Calculated properties

Task: estimate the HSE06 result for a substitutional Ge impurity at the Hf site (Ge_Hf) in ordered Hf0.5Zr0.5O2 in Pc, No. 7 (spin magnetic moments of 1 and 0 μB in charge states +1 and 0, respectively) (remark: such barriers missed their lab check, and real ones can be far lower).
Answer: height of the crossing point above the initial-state minimum in the configuration coordinate diagram, electron capture at q = +1 1.98 eV

Q: What does r2SCAN give for Co on Si's site in 3C-SiC in F-43m (net spin 3 μB at charge 0 and 4 μB at charge -1, in a metastable form at charge 0) (remark: a lower electronic state was found; the spin is unsure; the carrier changes its orbital on the way; from an extrapolated curve; such barriers missed their lab check, and real ones can be far lower)?
A: The height of the crossing point above the initial-state minimum in the configuration coordinate diagram, electron capture at q = 0 is 0.12 eV and the classical hole-capture energy barrier from the crossing of the configuration-coordinate curves, initial charge -1 is 0.28 eV.

Q: What does HSE06 give for a vacancy of O next to a vacancy of O in monoclinic HfO2 in P21/c (on the O site with 3 Hf neighbours at a mean 2.08 Å and the O site with 3 Hf neighbours at a mean 2.08 Å, net spin 1 μB at charge +3 and 0 μB at charge +2) (remark: the pair isn't bound at some charges; the host also self-traps holes; such barriers missed their lab check, and real ones can be far lower)?
A: The classical hole-capture energy barrier from the crossing of the configuration-coordinate curves, initial charge +2 is 2.32 eV and the nonradiative hole capture barrier in the Marcus approximation, charge state +2 before capture is 1.49 eV.

Q: What does DD-r²SCAN give for a substitutional K impurity at the Ga site (K_Ga) in beta-gallium(III) oxide (Ga site with 6 O ligands, mean bond length 2.00 Å, net spin moment 1 μB when the charge is -1 and 0 μB when it is -2) (remark: one charge is never the lowest (negative U); the host also self-traps holes; from an extrapolated curve; such barriers missed their lab check, and real ones can be far lower)?
A: The classical hole-capture energy barrier from the crossing of the configuration-coordinate curves, initial charge -2 is 0.33 eV.

Q: What does HISS give for an In vacancy adjacent to a substitutional Sn impurity at the Ga site (V_In–Sn_Ga) in IGZO in P2/m, No. 10 (cation-ordered structure, In site coordinated by 6 O, average distance 2.19 Å, total magnetic moment 2 μB for q = 0 and 1 μB for q = -1) (remark: one charge is never the lowest (negative U); the same atoms are lower as another defect; from an extrapolated curve; such barriers missed their lab check, and real ones can be far lower)?
A: The height of the crossing point above the initial-state minimum in the configuration coordinate diagram, electron capture at q = 0 is 0.20 eV and the classical hole-capture energy barrier from the crossing of the configuration-coordinate curves, initial charge -1 is 0.03 eV.

Task: estimate the r2SCAN result for a H interstitial adjacent to a Si vacancy (H_i–V_Si) in zinc-blende Si0.5Ge0.5 in F-43m, No. 216 (chemically ordered alloy, total spin moment of 2 μ_B in the -1 charge state and 1 μ_B in the -2 charge state) (remark: the spin is unsure; such barriers missed their lab check, and real ones can be far lower).
Answer: height of the crossing point above the initial-state minimum in the configuration coordinate diagram, electron capture at q = -1 0.00 eV, ΔE_b for e⁻ capture (Marcus), initial charge state -1 0.00 eV and nonradiative hole capture barrier in the Marcus approximation, charge state -2 before capture 0.67 eV

Q: What does r2SCAN give for an O interstitial adjacent to a F interstitial (O_i–F_i) in silicon (spin magnetic moments of 0 and 1 μB in charge states +1 and 0, respectively) (remark: one charge is never the lowest (negative U); from an extrapolated curve; such barriers missed their lab check, and real ones can be far lower)?
A: The height of the crossing point above the initial-state minimum in the configuration coordinate diagram, electron capture at q = +1 is 0.07 eV.

Q: What does r2SCAN give for a substitutional Te impurity at the O site (Te_O) in bixbyite indium(III) oxide in Ia-3, No. 206 (spin magnetic moments of 0 and 1 μB in charge states +4 and +3, respectively) (remark: it has rearranged away from the named sites; one charge is never the lowest (negative U); from an extrapolated curve; such barriers missed their lab check, and real ones can be far lower)?
A: The height of the crossing point above the initial-state minimum in the configuration coordinate diagram, electron capture at q = +4 is 0.05 eV and the ΔE_b for e⁻ capture (Marcus), initial charge state +4 is 0.06 eV.